Calculated properties

- clean Al(111), surface Al atom (bonded to 8 Al, and to C of the adsorbate; 0.2 Å above the adsorbate-free surface's top heavy atom) beside intact adsorbed HCOOH, coverage 0.91 per nm²: r2SCAN on r2SCAN+rVV10 geometries Al Bader charge (ground state) 0.69 e, Bader charge of Al with the core hole (hole charge included) -0.67 e
- clean α-Al2O3(1-102), surface Al atom (bonded to 5 O, and to S of the adsorbate; level with the adsorbate-free surface's top heavy atom) beside reacted H2S (split into SH (on Al) and H (on O)), coverage 0.82 per nm²: r2SCAN on r2SCAN+rVV10 geometries (remark: other products may be lower) Al Bader charge (ground state) 2.48 e, Bader charge of Al with the core hole (hole charge included) 2.75 e